Task: estimate the PBEsol result for Sr2CaNi9 [R3m] (remark: doubtful).
Answer: net magnetization 0.19 μB per atom

Task: estimate the MVS result for a Mo_{Ti} center in rhombohedral Ti2Co3Ni [R-3m] (1 of 8 replaced) (remark: doubtful: the cells may be in different spin or electronic states, so their differences needn't come from the stated change).
Answer: electronic DOS in a window of about ±0.4 eV centered on the Fermi energy 1.080 states/eV per atom

Q: What does PBEsol give for a neutral V_{Al} center (4-fold site) in tetragonal NbCo2Al3 [P4/mmm] (24-atom supercell)?
A: The electronic DOS in a window of about ±0.4 eV centered on the Fermi energy is 0.515 states/eV per atom.

Q: What does HSE06 give for an In_{Ni} center in B20 nickel monosilicide (1 of 16 replaced)?
A: The electronic DOS in a window of about ±0.4 eV centered on the Fermi energy is 0.229 states/eV per atom.

Task: estimate the r2SCAN result for rhombohedral Y4TeSe2 [R-3m].
Answer: electronic DOS in a window of about ±0.4 eV centered on the Fermi energy 0.569 states/eV per atom

Task: estimate the PBEsol result for a neutral Co_{Rh} center (next to 2 Co and 10 Rh) in cubic Rh7Co [Fm-3m] (supercell of 32 atoms, under rhodium-rich conditions) (remark: not the ground state).
Answer: ΔEf -0.09 eV

Q: What does MS-PBEl give for a neutral Cd vacancy (next to 3 S and 1 Te) in Cd4HgS3Te2 [Cm] (30-atom cell) (remark: doubtful: the moment doesn't fit the electron count, so bands are partly filled on this k-mesh)?
A: The total spin moment per cell is 0.756 Bohr magnetons and the maximum atom-resolved spin moment is 0.063 Bohr magnetons.

Task: estimate the HSE06 result for monoclinic AgAu3Cu2Sn2 [Pm].
Answer: electronic DOS in a window of about ±0.4 eV centered on the Fermi energy 0.280 states/eV per atom

Q: What does PBEsol give for tetragonal BaMg2AgZn [I4mm] (remark: without LO-TO splitting)?
A: The ω_max(Γ) is 223 cm^-1.

Task: estimate the PET-OMat-S+D3(BJ) (machine-learned potential) result for monoclinic W3Se5Te [Cm].
Answer: volume 20.9 Å3/atom

Task: estimate the optB88-vdW result for a neutral V_{Pd} center in monoclinic Pd2Ag5 [C2/m] (supercell of 28 atoms, under silver-rich conditions) (remark: doubtful: it includes the strain energy of another functional's geometry).
Answer: ΔEf 0.70 eV

Task: estimate the vdW-DF3-opt1 result for the (110) surface plane of tetragonal HfTi3Cu2 [P4mm] (film 6.3 angstroms in thickness) (remark: doubtful: it includes the strain energy of another functional's geometry).
Answer: surface formation energy 2.20 J m⁻²

Q: What does HSE06 give for the (010) surface plane of fergusonite lutetium orthoniobate [C2/c] (film 10.8 angstroms in thickness)?
A: The ionization energy is 8.24 eV.

Q: What does PBEsol+SOC give for a (111)-oriented slab of Rb2ZrBr6 (thickness: approx. 12 Å, indexing: ordered cell)?
A: The electron affinity χ is 3.56 eV.

Q: What does r²SCAN+rVV10 give for a neutral In_{Sb} center (site 3 of 6) in monoclinic In3Ga4AsSb6 [Cm] (relative to the pure elements, supercell of 42 atoms) (remark: doubtful: it includes the strain energy of another functional's geometry)?
A: The ΔEf is 1.38 eV.

Task: estimate the SevenNet-l3i5 (machine-learned potential) result for Co2Pd3 [R-3m].
Answer: lowest ω_opt(Γ) (< 0 if imaginary) 58.15 cm^-1

Task: estimate the MS1 result for graţianite (MnBi2S4) (remark: not the ground state).
Answer: calculated largest Eg near the Fermi energy 1.102 eV and calculated energy separation between the highest filled and lowest empty states 1.102 eV

Task: estimate the LDA result for a neutral Li_{i} center in tetragonal RbCl2F [P4/mmm] (relative to the pure elements, supercell of 32 atoms) (remark: doubtful: it includes the strain energy of another functional's geometry).
Answer: ΔEf -2.82 eV

Q: What does r2SCAN give for monoclinic LuSc3HfN4 [Cm]?
A: The volume is 13.3 Å3/atom.

Q: What does LDA give for triclinic Sn2Si5C4Ge3 [P1]?
A: The electronic DOS in a window of about ±0.4 eV centered on the Fermi energy is 0.126 states/eV per atom.

Task: estimate the PET-OMAD-S (machine-learned potential) result for the (010) surface plane of orthorhombic VMo2 [Cmcm] (film 6.5 angstroms in thickness).
Answer: surface formation energy 3.05 J m⁻²

Task: estimate the r2SCAN result for the (110) surface plane of cubic SnAu [Pm-3m] (film 7.4 angstroms in thickness).
Answer: E_vac − EF 4.47 eV

Q: What does vdW-DF-C09 give for orthorhombic Sr3CoRh2Ir3Ge6 [F222]?
A: The electronic DOS in a window of about ±0.4 eV centered on the Fermi energy is 0.377 states/eV per atom.

Task: estimate the BEEF-vdW result for a Cr_{V} center in cubic V4PS8 [F-43m] (1 of 8 replaced) (remark: doubtful: it includes the strain energy of another functional's geometry).
Answer: substitution energy 0.52 eV